DFT results

## 4H-carborundum, Ti-C pair (Ti_Si–Cᵢ), 4H polytype, charge -1, spin 1/2, on the quasi-cubic site of Si, about Cs symmetry, nucleus: C with 1 C at 1.38 Å, 1 Si at 1.71 Å and 1 Ti at 1.91 Å, part of the defect and with the most spin
r²SCAN on HSE06 geometries results
remark: in a test radical the isotropic part was over 25% off the all-electron value
A_iso(¹³C): 84.7 MHz
b(¹³C) (where A∥ = a + 2b): 47.9 MHz